Compound, Space group, Case, Theory, Remark, Result
IrCo(10-11) surface, P-3m1, 4.4 Å film, PET-OMat-S (machine-learned potential), -, surface formation energy 2.72 J m⁻²
Hf3TiN, Pm-3m, -, DFT-r2SCAN, -, calculated band gap 0.00 eV
DyRuAsO, P4/nmm, -, LDA+U, -, magnetization M 1.25 Bohr magnetons per atom
Ga2AsSb(100) surface, Pmn2_1, 10.4 Å film, HISS, -, CBM depth below vacuum 3.90 eV
TiMo3S8, Pmm2, "neutral S vacancy (site 1 of 4), 24-atom cell", GFN1-xTB (tight binding), -, mean density of states in a window of roughly ±0.4 eV centred on EF 0.491 states/eV per atom
Ag2Cu3, P42/m, "Cd substituting for Cu (next to 6 Ag and 6 Cu), 1 in 18", DFT-r2SCAN, -, mean density of states in a window of roughly ±0.4 eV centred on EF 0.276 states/eV per atom
Mn12Si3Ge, Pm-3m, -, DFT-HSE06, -, calculated band gap 0.00 eV
ScAgAs2(100) surface, P4/nmm, 9.6 Å film, r²SCAN+SOC, doubtful: it includes the strain energy of another functional's geometry, surface formation energy 1.10 J m⁻²
ZrCu2Si2, I4/mmm, -, DFT-PBEsol, without LO-TO splitting, maximum zone-center phonon frequency (no LO-TO splitting) 532 1/cm
MgIrPtZn, F-43m, "neutral antisite Mg on the Ir sublattice, 32-atom cell, from the pure elements", DFT-HSE06, doubtful: it includes the strain energy of another functional's geometry, formation energy E_f -0.25 eV
ScAlN2(11-20) surface, P3m1, 5.0 Å film, optB88-vdW, -, calculated band gap 1.87 eV
ZrV3Mo2Ge4, Amm2, -, DFT-r2SCAN, -, density 7.884 g/cm³; mean nearest-neighbour (NN) spacing 2.525 Å; lattice parameter along the a axis 3.461 Å; lattice parameter b 9.278 Å; lattice constant c 9.529 Å; average distance from V to its 6 nearest neighbors 2.588 Å